Simulation summary

## interstitially incorporated Ru in amorphous Zr2Al2O7, charge 0, mean over cells
HSE06 on r2SCAN geometries results
remark: not checked against measurements; a learned potential made the glass
Em for migration 10 Å away from the lowest-energy site: 2.60 eV

## In atom inserted into amorphous SiBCN containing 8% H, charge +1, mean over cells
r2SCAN+rVV10 on r2SCAN geometries results
remark: not checked against measurements; the glass is a bond-switching model; the guest binds to a flaw of the glass in some cells
Em for migration 10 Å away from the lowest-energy site: 1.80 eV

## interstitial Li solute atom in hydrogen-containing amorphous silicon nitride (SiN:H, 20% H), charge 0, mean over cells
DFT (r2SCAN) results
remark: not checked against measurements; the glass is a bond-switching model; charge or spin leaves the guest in some cells; the guest binds to a flaw of the glass in some cells
Em for migration 10 Å away from the lowest-energy site: 1.16 eV

## an extra Li atom in amorphous SiO2 with one OH group to six Si, charge +1, mean over cells
r2SCAN+rVV10 on r2SCAN geometries results
remark: not checked against measurements; the glass is a bond-switching model
Em for migration 10 Å away from the lowest-energy site: 0.79 eV

## interstitially incorporated Ru in amorphous Hf2Si2O5N2, charge +1, mean over cells
DFT (r2SCAN) results
remark: not checked against measurements; a learned potential made the glass; an electronic state is unsure; a lower path may be missing
Em for migration 10 Å away from the lowest-energy site: 2.60 eV

## interstitially incorporated Rh in amorphous InGaZnO4, charge +2, mean over cells
r2SCAN+rVV10 on r2SCAN geometries results
remark: not checked against measurements; a learned potential made the glass; charge or spin leaves the guest in some cells; a lower path may be missing
Em for migration 10 Å away from the lowest-energy site: 3.06 eV

## single Ga impurity in phosphosilicate glass at 1 P : 8 Si, charge +1, mean over cells
DFT (r2SCAN) results
remark: not checked against measurements; the glass is a bond-switching model
Em for migration 10 Å away from the lowest-energy site: 1.12 eV

## interstitial La in a-SiOₓ with stoichiometry parameter x = 1.5, charge +1, mean over cells
HSE06 on r2SCAN geometries results
remark: not checked against measurements; the glass is a bond-switching model; may be too low, as a lower state was found
Em for migration 10 Å away from the lowest-energy site: 2.02 eV

## interstitially incorporated Ir in amorphous Si3N4, charge +1, mean over cells
DFT (r2SCAN) results
remark: not checked against measurements; a learned potential made the glass; the guest binds to a flaw of the glass in some cells; a lower path may be missing
Em for migration 10 Å away from the lowest-energy site: 3.97 eV

## one additional Na atom in an amorphous SiO2 network carrying one OH group per six Si atoms, charge +1, mean over cells
DD-PBE0 on r2SCAN geometries results
remark: not checked against measurements; the glass is a bond-switching model
Em for migration 10 Å away from the lowest-energy site: 0.57 eV

## interstitially incorporated Zn in amorphous SiO2, charge 0, mean over cells
r2SCAN+rVV10 on r2SCAN geometries results
remark: not checked against measurements; a learned potential made the glass
Em for migration 10 Å away from the lowest-energy site: 1.03 eV

## interstitially incorporated Li in amorphous Na2Si2O5, charge +1, mean over cells
r2SCAN+rVV10 on r2SCAN geometries results
remark: not checked against measurements; a learned potential made the glass
Em for migration 10 Å away from the lowest-energy site: 1.25 eV

## an extra Al atom in phosphosilicate glass with one P to eight Si, charge 0, mean over cells
r2SCAN+rVV10 on r2SCAN geometries results
remark: not checked against measurements; the glass is a bond-switching model; a saddle is unconfirmed; charge or spin leaves the guest in some cells; a lower path may be missing
Em for migration 10 Å away from the lowest-energy site: 6.20 eV

## an extra Cu atom in borosilicate glass with four B to 15 Si, charge 0, mean over cells
r2SCAN+rVV10 on r2SCAN geometries results
remark: not checked against measurements; the glass is a bond-switching model
Em for migration 10 Å away from the lowest-energy site: 0.44 eV

## interstitially incorporated K in amorphous Zn2SiO4, charge +1, mean over cells
DD-PBE0 on r2SCAN geometries results
remark: not checked against measurements; a learned potential made the glass; a lower path may be missing
Em for migration 10 Å away from the lowest-energy site: 2.68 eV

## one extra Mo atom in 7% F fluorosilicate glass (SiOF), charge +1, mean over cells
HSE06 on r2SCAN geometries results
remark: not checked against measurements; the glass is a bond-switching model
Em for migration 10 Å away from the lowest-energy site: 0.60 eV

## isolated Co atom dissolved in borosilicate glass (B/Si = 4/15), charge +1, mean over cells
HSE06 on r2SCAN geometries results
remark: not checked against measurements; the glass is a bond-switching model
Em for migration 10 Å away from the lowest-energy site: 0.70 eV

## interstitial Cu in a-SiOₓ with stoichiometry parameter x = 1.5, charge +1, mean over cells
DD-PBE0 on r2SCAN geometries results
remark: not checked against measurements; the glass is a bond-switching model
Em for migration 10 Å away from the lowest-energy site: 0.60 eV

## an extra In atom in hydrogenated amorphous silicon carbonitride (SiCN:H) with 39% H, charge +1, mean over cells
r2SCAN+rVV10 on r2SCAN geometries results
remark: not checked against measurements; the glass is a bond-switching model
Em for migration 10 Å away from the lowest-energy site: 1.05 eV

## interstitially incorporated Mo in amorphous InGaZnO4, charge +5, mean over cells
PBEsol on r2SCAN geometries results
remark: not checked against measurements; a learned potential made the glass; charge or spin leaves the guest in some cells; a saddle is unconfirmed; a lower path may be missing
Em for migration 10 Å away from the lowest-energy site: 6.62 eV

## an extra Zn atom in organosilicate glass (SiCOH) with one methyl group to three Si, charge 0, mean over cells
PBEsol on r2SCAN geometries results
remark: not checked against measurements; the glass is a bond-switching model
Em for migration 10 Å away from the lowest-energy site: 0.52 eV

## interstitially incorporated Na in amorphous Al2SiO5, charge +1, mean over cells
PBEsol on r2SCAN geometries results
remark: not checked against measurements; a learned potential made the glass
Em for migration 10 Å away from the lowest-energy site: 1.50 eV

## an extra Ru atom in amorphous La2Si2O7, charge 0, mean over cells
DFT (r2SCAN) results
remark: not checked against measurements; a learned potential made the glass
Em for migration 10 Å away from the lowest-energy site: 2.15 eV

## interstitially incorporated Na in amorphous Na2Si2O5, charge +1, mean over cells
r2SCAN+rVV10 on r2SCAN geometries results
remark: not checked against measurements; a learned potential made the glass
Em for migration 10 Å away from the lowest-energy site: 0.90 eV